Computed values

Compound, Symmetry, System, Theory, Remark, Result
vacuum-separated HfO2 (001) slab containing 6 cation planes and constructed from the tetragonal structure (space group P42/nmc), -, "Miller indices referred to a 3.6 × 3.6 × 5.2 Å cell, NH substituted for O, 2 per 25 Å² surface cell on each side", r2SCAN on r2SCAN+rVV10 geometries, not checked against measurements; it may have no barrier to the lower form; only metastable, "specific surface energy (mean of both faces, relative to the crystal and free NH3 and H2O at 0 K) 2.9 J m-2; E_rel w.r.t. bulk monoclinic P21/c, NH3(g) and H2O(g) at 0 K 918.1 meV per cation; reaction energy relative to the bare film per O replaced by NH, with NH3 consumed and H2O released (negative if favorable) 1.133 eV"
bixbyite indium sesquioxide, #206, "substitutional magnesium on the indium site complexed with a vacancy on the indium sublattice (Mg_In–V_In), in the lowest-lying minimum on its diffusion path", GGA-PBEsol, the pair may not be bound; a rival form or path lies close; not checked against measurements, "minimum principal component of the elastic dipole tensor, charge state -4, Fermi level at the valence band maximum (positive for expansion) 4.1 eV; median eigenvalue of Pij for q = -4 and EF = Ev (positive = lattice expansion) 5.1 eV; maximum eigenvalue of the elastic dipole tensor Pij for q = -4 and EF = E_VBM (positive = expansive) 10.2 eV"
amorphous In-Ga oxide (In:Ga = 1:2), -, "In atom (neighbours O at 2.13, 2.13, 2.20, 2.23 and 2.34 Å; H at 1.84 Å; nearest metal Ga at 3.03 Å; 1.84 Å from the defect) at interstitial H (charge -1; as H on metal; nearest metals In at 1.8 Å, Ga at 2.1 Å, Ga at 3.1 Å, Ga at 3.4 Å and Ga at 3.7 Å)", LAK on r2SCAN geometries, "such values missed their lab check, which had only other elements; a learned potential made the glass; usually not the lowest form at this charge; the sign means little, as η is near 1", C_Q (e²qQ/h) of ¹¹⁵In 251 MHz; asymmetry parameter of the nuclear quadrupole interaction 0.90
dissociation of adsorbed IrF2 into adsorbed IrF and F on Ir(111), -, -, r2SCAN+rVV10//rev-vdW-DF2, this method puts whole depositions too far uphill, reaction energy at infinite separation of the adsorbed species -0.38 eV
elementary step Ru(CH3)Cl3* + * → RuCl3* + CH3* on Al-terminated RuAl(100), -, -, harmonic transition-state theory on RPBE//rev-vdW-DF2, a bond is so stretched that an adsorbate may be little more than its pieces; further bonds break past the saddle, "log10 of the reverse rate coefficient in s⁻¹ per surface site at 300 °C, for unit coverages of the reacting species 0.9"
the gas-phase ion-pair formation e⁻ + MoF(OH) → Mo(OH)⁺ + F⁻ + e⁻, -, -, r2SCAN-D4//ωB97X-D3(BJ), not checked against measurements, thermodynamic energy threshold E_thr at 0 K 9.86 eV
Cu, Fm-3m, "cleavage through a sheet of Rh on Cu sites in the (111) plane, 4.52 Rh per nm² or 1 per 4 primitive cells of the plane, neutral cell, cut between atomic planes 2.06 Å apart", r²SCAN, -, energy per unit area to pull the two half-crystals rigidly apart by 0.25 Å 0.308 J m-2; energy per unit area to pull the two half-crystals rigidly apart by 0.45 Å 0.761 J m-2; energy per unit area to pull the two half-crystals rigidly apart by 0.65 Å 1.228 J m-2; energy per unit area to pull the two half-crystals rigidly apart by 0.9 Å 1.742 J m-2; energy per unit area to pull the two half-crystals rigidly apart by 1.4 Å 2.460 J m-2; energy per unit area to pull the two half-crystals rigidly apart by 2.2 Å 3.000 J m-2
vacuum-separated Hf0.5Zr0.5O2 (110) slab containing 6 cation planes and constructed from the tetragonal structure (space group P42/nmc), -, "cations ordered in alternating Hf and Zr planes, 2 HCl added to each face of the 26 Å² surface cell, Miller indices for a 3.6 × 3.6 × 5.2 Å cell", one-shot HSE06 on r2SCAN+rVV10 orbitals and geometries, this method missed its lab check; it may have no barrier to the lower form; sensitive to the arrangement of H; only metastable; the k-mesh can miss a band edge, depth of the bulk valence band maximum below the average of the two surface vacuum levels 9.59 eV
Si2N2O, Cmc21, "Sb on Si's site, charge 0, spin 1/2, about C1 symmetry, nucleus: N with 2 Si at 1.69 Å and 1 Sb at 2.02 Å, 2.02 Å from the atom with the most spin", HSE06, -, ¹⁴N principal hyperfine coupling constant (smallest in magnitude) 40.8 MHz; ¹⁴N HFC principal value Aii (second largest in magnitude) 41.0 MHz; principal ¹⁴N hyperfine coupling constant of largest magnitude 76.1 MHz; core-polarization correction to the ¹⁴N Fermi-contact hyperfine coupling -11.0 MHz
"O-site vacancy in amorphous quaternary In–Ga–Zn–O, In:Ga:Zn = 3:1:1", -, S1 (168-atom structural model), DD-PBE0 + transition-state theory with r2SCAN prefactors, a learned potential made the glass; not checked against measurements, "log₁₀ Dq (cm² s⁻¹), q = +2, at 100 °C -20.6; log₁₀ Dq (cm² s⁻¹), q = +2, at 200 °C -16.2; log₁₀ Dq (cm² s⁻¹), q = +2, at 300 °C -13.4; log₁₀ Dq (cm² s⁻¹), q = +2, at 400 °C -11.5"
In-Zn-O in the amorphous phase (In:Zn at. ratio 1:5), -, "Zn atom (with a share of the trapped electrons; neighbours O at 1.91, 2.02 and 2.07 Å; nearest metal Zn at 2.58 Å; 1.79 Å from the defect) at an O vacancy (charge 0; the missing O was bonded to 1 In and 3 Zn; nearest metals Zn at 1.7 Å, Zn at 1.8 Å, Zn at 2.1 Å, In at 2.2 Å and Zn at 2.9 Å)", r²SCAN, not checked against measurements; a learned potential made the glass; it may ionize in a larger cell; with the core hole its sign may differ, initial-state Zn 1s core-level shift (CLS) from the mean Zn binding energy in the defect-free film 0.48 eV; defect-induced initial-state shift in the Zn 1s binding energy of the same atom 0.63 eV
"CF4 on AlN(0001), top Al atoms three-quarters NH2-terminated and one-quarter NH3-terminated", -, "coverage 1.00 × 10¹⁴ cm⁻², molecular state", ωB97M-V//r2SCAN+rVV10, not checked against measurements; the slab has an unscreened polarization field, E_ads (negative for stable adsorption) -0.21 eV